{"compound": "gas-phase dissociation iPrCpH⁺ → C7H9 (SMILES C[CH]C1=CC=CC1) + CH3⁺", "system": "parent molecule: 1-isopropylcyclopentadiene", "method": "ωB97M-V//ωB97X-D3(BJ)", "remark": "not checked against measurements", "dissociation energy at 0 K [eV]": 4.87}
{"compound": "gas-phase reaction GeCl2(NH3) → GeCl2 + NH3", "method": "a collision-limit estimate on r2SCAN-D4//PBE0-D3(BJ)", "remark": "not checked against measurements", "log10 of an upper bound on the high-pressure rate constant in s⁻¹ (200 °C)": 7.2, "log10 of an upper bound on the high-pressure rate constant in s⁻¹ (300 °C)": 8.9, "log10 of an upper bound on the high-pressure rate constant in s⁻¹ (400 °C)": 10.1}
{"compound": "ZnO in the P63mc structure containing 5.9×10²⁰ zirconium impurities per cubic centimeter on 1.39% of the zinc lattice positions", "system": "periodic array of neutral dopants, at the undoped r2SCAN lattice, no spin-orbit coupling", "method": "r2SCAN", "remark": "the same calculation in HSE06 missed its lab check", "optical effective mass along c (undoped host with as many electrons in rigid bands) [m_e]": 0.457, "optical effective mass perpendicular to c (undoped host with as many electrons in rigid bands) [m_e]": 0.477}
{"compound": "clean Co(0001) compared with amorphous SiO2 with an OH density of 4.1 nm⁻²", "system": "initial uptake of MoCl5 after the inhibitor acetylacetone (enol) (100 Pa; a full layer wherever it stays), precursor at 10 Pa", "method": "transition-state theory on rev-vdW-DF2//r2SCAN+rVV10 (no better than guessing on published processes)", "remark": "this method missed its lab check on sticking probabilities; first steps on ideal surfaces, not a film's selectivity; one patch of a glass that a learned potential made; the limits are for a further step that takes 1 s or no time; the slab has a lower form; this approach missed its lab check on selectivity; uptake on Co(0001) is rough; uptake on SiO2 may be too low", "lower limit of log10 of the uptake rate on Co(0001) over that on SiO2 (250 °C)": -6.4, "lower limit of log10 of the uptake rate on Co(0001) over that on SiO2 (400 °C)": -7.6, "upper limit of log10 of the uptake rate on Co(0001) over that on SiO2 (250 °C)": 1.7, "upper limit of log10 of the uptake rate on Co(0001) over that on SiO2 (400 °C)": 1.4}
{"compound": "an isolated pair of neutral Li and N atoms", "system": "lowest electronic state found", "method": "scalar-relativistic r2SCAN", "highest occupied orbital energy (0.25 Å apart) [eV]": -11.54, "highest occupied orbital energy (0.3 Å apart) [eV]": -11.27, "highest occupied orbital energy (0.35 Å apart) [eV]": -10.97, "highest occupied orbital energy (0.4 Å apart) [eV]": -10.65, "highest occupied orbital energy (0.45 Å apart) [eV]": -10.29, "highest occupied orbital energy (0.5 Å apart) [eV]": -9.92}
{"compound": "amorphous InGaZnO4 quenched at 3 K/ps", "system": "In atom (neighbours O at 2.12, 2.13, 2.14, 2.15, 2.27 and 2.32 Å; nearest metal Ga at 3.18 Å; 4.86 Å from the defect) at an O vacancy (charge +1; the missing O was bonded to 2 In and 1 Zn; nearest metals Zn at 1.9 Å, In at 2.0 Å, In at 2.0 Å, Ga at 3.3 Å and Zn at 3.6 Å)", "method": "LAK on r2SCAN geometries", "remark": "not checked against measurements; a learned potential made the glass; the isotropic part lacks core polarization; this form is never the stable one in HSE06", "isotropic ¹¹⁵In hyperfine coupling [MHz]": 121, "principal ¹¹⁵In hyperfine value (smallest in size) [MHz]": 116, "principal ¹¹⁵In hyperfine value (middle in size) [MHz]": 117, "principal ¹¹⁵In hyperfine value (largest in size) [MHz]": 131}
{"compound": "YAl3N4", "space_group": "Cm", "system": "Ni on Y's site, an ordered alloy", "method": "DD-RSH-CAM", "remark": "this method missed its lab check on levels", "emission width at 300 K (electron capture at charge 0) [eV]": 0.64}
{"compound": "alpha-cristobalite SiO2 (101) surface, single silanol coverage 4.9 /nm²", "system": "reaction O-H* + SiPh(OMe)3 → O-Si(OMe)3* + C6H6 (first ligand exchange), 1.63 nm² cell", "method": "r2SCAN+rVV10", "remark": "this method missed its lab check on barriers", "activation barrier (from the adsorbed state) [eV]": 1.66, "transition-state energy (relative to the separated reactants) [eV]": 0.51, "reverse barrier (from the adsorbed products) [eV]": 2.76, "overall barrier (largest rise from any state to a later one, desorption included) [eV]": 1.66}
{"compound": "amorphous InZnO_x (In/Zn = 1/2)", "system": "In atom (with a share of the trapped electrons; neighbours O at 2.10, 2.15, 2.25 and 2.30 Å; nearest metal In at 2.84 Å; 1.83 Å from the defect) at an O vacancy (charge 0; the missing O was bonded to 4 In; nearest metals In at 1.7 Å, In at 1.8 Å, In at 2.5 Å, Zn at 2.9 Å and In at 2.9 Å)", "method": "r2SCAN ΔSCF", "remark": "not checked against measurements; a learned potential made the glass; includes a lasting rearrangement of the glass", "core-level In 3d binding-energy shift (relative to its element's mean in the defect-free film) [eV]": 0.19}
{"compound": "zinc-blende ZnSe", "system": "point defect C_i, in the growth that favours it most, with chemical potentials relative to the elements of 0 eV for C", "method": "r2SCAN with HSE06 band edges", "remark": "a lower state may be missing; the defect may not keep this charge in a larger cell; not checked against measurements", "formation energy with Fermi level at valence band top (charge +3) [eV]": 4.41}
{"compound": "the gas-phase dissociation SiH2=NH → SiHNH + H", "system": "parent molecule: silanimine", "method": "CCSD(T)//ωB97X-D3(BJ)", "remark": "not checked against measurements", "bond dissociation energy at 0 K [eV]": 3.42}
{"compound": "hydrogenated silicon nitride glass (SiN:H, H atomic fraction 20%) represented by Si44N62H26", "system": "reaction Si-N + HF → Si-F + H-N of one molecule with one Si-N bond, at one 1.86 Å bond picked for a low product, with the attacked Si bonded to 4 N, and the leaving N to 3 Si at angles of 120° and 128° to the bond", "method": "PBE0-D3(BJ) on r2SCAN+rVV10 geometries", "remark": "not checked against measurements; the glass is a bond-switching model", "energy of the molecule beside the bond before it reacts (relative to the free gas and the empty glass) [eV]": 0.15}
{"compound": "β-phase Si3N4(0001) (areal densities: OH 6.0 nm⁻², NH 6.0 nm⁻²)", "system": "ordered monolayer of the aminosilane C22H49NSi (O-H* + R-SiMe2(NMe2) → O-SiMe2R* + HNMe2, R = octadecyl), 2 molecules per nm², 1 per cell", "method": "BEEF-vdW on rev-vdW-DF2 geometries", "remark": "not checked against measurements", "reaction energy per molecule (from the uncoated surface and the gas, negative if favourable) [eV]": -2.04}
{"compound": "TiN(111), with a full layer of O in the places of the next N, and H on one O in three", "system": "trimethylaluminium adsorbed, 0.93 nm² cell", "method": "optB88-vdW//r2SCAN+rVV10", "remark": "not checked against measurements", "molecular adsorption energy (negative if bound) [eV]": -1.61}
{"compound": "vacant Si site near the interface between a pseudomorphic Si0.75Ge0.25 layer and its Si(001) substrate", "system": "0.7 Å into the Si0.75Ge0.25 from interface 1, at a site bonded to 1 Ge + 3 Si", "method": "HSE06", "remark": "one site in one model; this method missed its lab check", "vertical level above valence band of Si0.75Ge0.25 (charge 0 to -1) [eV]": 0.66, "relaxation energy after the vertical transition (charge 0 to -1) [eV]": 0.18, "vertical level above valence band of Si0.75Ge0.25 (charge -1 to 0) [eV]": 0.31, "relaxation energy after the vertical transition (charge -1 to 0) [eV]": 0.17, "mass-weighted displacement ΔQ between the charge states (0/-1) [amu^½ Å]": 2.8}
{"compound": "single Co adatom on a single pseudomorphic layer of Ti on Ta(110)", "method": "transition-state theory on PBEsol", "remark": "not checked against measurements; functionals disagree on its spin; the added element's arrangement is assumed; the prefactor is assumed, and may be tenfold off", "rate per path of exchange with a surface atom (25 °C) [s⁻¹]": 0.041, "rate per path of exchange with a surface atom (100 °C) [s⁻¹]": 23, "rate per path of exchange with a surface atom (250 °C) [s⁻¹]": 30000, "rate per path of exchange with a surface atom (400 °C) [s⁻¹]": 1.6e+06}
{"compound": "Cu at the coincidence interface of Rh(111) with O-terminated α-quartz SiO2(0001)", "system": "most stable interstitial site, one solute atom per 0.81 nm², matched at 13:4 surface cells, rotated by 13.9°, SiO2 strained by -1.5% and -1.5%", "method": "r2SCAN", "remark": "not checked against measurements; an idealized interface, with no sites tried inside the SiO2", "segregation energy from a substitutional site in bulk Rh (negative if bound) [eV]": -0.38}
{"compound": "InMe3 adsorbed on a free monolayer of MoS2", "system": "coverage 0.72 per nm², intact", "method": "HSE06-D3//r2SCAN+rVV10", "remark": "not checked against measurements", "adsorption energy (negative if bound) [eV]": -0.82}
{"compound": "isolated neutral Cu–Ge atom pair", "system": "lowest electronic state found, spin-unrestricted", "method": "scalar-relativistic Hartree-Fock", "remark": "unlike r2SCAN's", "net number of unpaired spins (1.5 Å apart)": 3, "net number of unpaired spins (1.6 Å apart)": 3, "net number of unpaired spins (1.8 Å apart)": 3, "net number of unpaired spins (2 Å apart)": 3}
{"compound": "Br atom transfer from adsorbed SiBrCl3 to the Si-terminated Mo3Si(110) surface, leaving SiCl3*", "method": "rev-vdW-DF2", "remark": "DFT didn't follow the whole path", "Si-Br distance in the transition state (breaking bond) [Å]": 2.34, "magnitude of the transition state's imaginary frequency (rigid slab) [cm-1]": 88, "net Bader charge on the adsorbate in the transition state [e]": -0.23, "zero-point correction to the forward barrier [eV]": -0.02}
{"compound": "gaseous Ru(CO)5", "system": "name: pentacarbonylruthenium", "method": "ωB97M-V without VV10//ωB97X-D3(BJ)", "dipole moment [D]": 0.00}
{"compound": "Ge(110), with one H on each top Ge atom", "system": "etch step (*Ge)(*GeH)GeF2 + HF(g) → (*Ge)GeF3 + *GeH2 (HF breaking the Ge-Ge chain bond; once the site has reacted with 1 HF), 1.36 nm² cell", "method": "rev-vdW-DF2//r2SCAN+rVV10", "remark": "not checked against measurements", "adsorption energy before reaction (negative if bound) [eV]": -0.34, "reaction energy (from the separated reactants to the product) [eV]": 0.15}
{"compound": "P at the Rh(111)/α-Al2O3(0001) coincidence interface with Al-terminated α-Al2O3", "system": "substituting on the most compressed Rh site, one solute atom per 0.75 nm², matched at 3:1 surface cells, rotated by 30°, Al2O3 strained by -2.2% and -2.2%", "method": "r2SCAN", "remark": "not checked against measurements; an idealized interface, with no sites tried inside the Al2O3; the cell's two interfaces act on each other across the thin layer; the host has moments that may be an artifact", "segregation energy from a substitutional site in bulk Rh (negative if bound) [eV]": -0.85}
{"compound": "hydroxylated α-Al2O3(0001) surface with 15.3 bridging OH groups per nm²", "system": "band of the Al-O stretch of OH bonded to two Al (2 modes per cell) at the reacting site before the step O-H* + O-MoF5* → (O)2MoF4* + HF (earlier: MoF6 binds at O-H and loses F as HF), 1.4 nm² cell", "method": "r2SCAN+rVV10", "remark": "not checked against measurements; less sure, as it couples to atoms that were held", "infrared intensity (per cell, field normal to the surface) [km/mol]": 15}